Calculations on trigonal Ge2SbGaTe5 (space group P3m1, trigonal) ((0001) plane strained biaxially by -1.5%) with rev-vdW-DF2 yield a density of states within about 0.2 eV of the Fermi level of 0.338 states/eV per atom, an energy relative to the unstrained cell of 3.148 meV/atom and a mean in-plane stress, positive in tension of -1.042 GPa.
With PBE, we obtain for face-centered cubic palladium an elastic constant C44 of 63.80 GPa. When it is measured, the C44 is 71.6 GPa (single crystal, 298 K).